DFT results

1. Fe1 Mn2 Ni6 Pd3 in No. 38, neutral point defect Vac_Ni (next to 2 Fe, 2 Mn, 4 Ni and 4 Pd), 24-site supercell, all Δμ = 0 relative to the elemental phases: HSE (remark: doubtful: it includes the strain energy of another functional's geometry) E_f 1.79 eV
2. Cs2BeO2 in C2/m, neutral H interstitial, 30-atom cell, from the pure elements: r2SCAN+rVV10 (remark: doubtful: it includes the strain energy of another functional's geometry) E_f 1.43 eV
3. Co8 Ni1 Zr3 in No. 8, neutral point defect Vac_Zr (next to 12 Co and 4 Zr), 36-site supercell, all Δμ = 0 relative to the elemental phases: PET-OMat-S (machine-learned potential) E_f 2.61 eV
4. O8 Pd3 Sb1 in No. 166, neutral point defect He_i, 24-site supercell, all Δμ = 0 relative to the elemental phases: MACE-MPA-0 (machine-learned potential) E_f 0.16 eV
5. Ag2 La5 Sn1 in No. 140, neutral point defect Vac_Sn, 32-site supercell, all Δμ = 0 relative to the elemental phases: r²SCAN E_f 3.13 eV
6. Ga5Al2P7 in Cm, neutral Ga-on-P antisite (site 4 of 7), 42-atom cell, from the pure elements: PET-OMat-S (machine-learned potential) E_f 2.77 eV
7. Al9 Cu4 Ni2 in No. 164, neutral point defect Vac_Cu (next to 8 Al and 3 Cu), 45-site supercell, all Δμ = 0 relative to the elemental phases: LDA (remark: doubtful: it includes the strain energy of another functional's geometry) E_f 0.83 eV
8. C3 Mo1 Y3 in No. 63, neutral point defect Vac_Y (site 1 of 2), 28-site supercell, all Δμ = 0 relative to the elemental phases: GGA-PBEsol E_f 4.74 eV
9. Cu7 Zn1 in No. 225, neutral point defect Vac_Cu (next to 10 Cu and 2 Zn), 32-atom simulation cell, Cu-rich chemical potentials: HSE (remark: doubtful: it includes the strain energy of another functional's geometry) E_f 0.86 eV
10. Br1 Cs1 Ge1 I2 in No. 1, neutral point defect Vac_Cs, 30-site supercell, all Δμ = 0 relative to the elemental phases: GGA-PBEsol (remark: doubtful) E_f 3.49 eV
11. La3 O6 Sc1 in No. 148, neutral point defect Vac_Sc (site 1 of 2), 40-site supercell, all Δμ = 0 relative to the elemental phases: r²SCAN E_f 14.43 eV
12. Al4 Au8 Y1 in No. 12, neutral point defect C_i, 26-site supercell, all Δμ = 0 relative to the elemental phases: r2SCAN+SOC (remark: doubtful: it includes the strain energy of another functional's geometry) E_f 2.98 eV
13. K2Li3I5 in C2/m, neutral Li vacancy (4-fold site), 30-atom cell, from the pure elements: PET-OMat-S (machine-learned potential) E_f 2.44 eV
14. Tl2SnTe5 in Fmmm, neutral Te-on-Tl antisite (next to 12 Te and 2 Tl), 32-atom cell, from the pure elements: GGA-PBEsol E_f 1.59 eV
15. Sr2Ag4In3Al in P-4m2, neutral Al-on-Ag antisite (site 3 of 3), 30-atom cell, from the pure elements: optB88-vdW (remark: doubtful: it includes the strain energy of another functional's geometry) E_f -0.07 eV
16. Hf2 S8 Ti1 Zr1 in No. 156, neutral point defect Vac_Hf (site 1 of 2), 36-site supercell, all Δμ = 0 relative to the elemental phases: r2SCAN+D3(BJ)-ATM E_f 7.99 eV